Calculated properties

Calculations on Ge2 Pb1 Si1 [P3m1, #156] (under 3 GPa pressure) with PBEsol yield a total DOS at the Fermi energy of 0.228 states/eV per atom and a ⟨vF⟩ of 4.909 10⁵ m/s.

With PBEsol, we obtain for In1 Mn3 Sb1 Ti3 [Amm2, #38] (+2.4% biaxial strain parallel to (001)) (remark: doubtful) a volume of 15.9 Å3/atom.

Calculations on Ge3 La2 Ru6 Si1 [P-6m2, #187] (-3.6% biaxial strain parallel to (0001)) with PBEsol yield a volume of 16.3 Å3/atom.

Calculations on GaAlN2 [P3m1] (P3m1 order with 12% unlike pairs) with PBEsol yield a density of 4.745 g/cm^3, an avg. NN distance rNN of 1.912 Å, a unit cell dimension a of 3.147 Å and a lattice constant c of 20.35 Å.